Calculated properties

compound  symmetry  method  remark  mixing energy relative to Al₂AsSb and Ga₂AsSb in the I-42d structure [meV/atom]
AlGa3As2Sb2  C2  B3PW91  doubtful: it includes the strain energy of another functional's geometry  2.255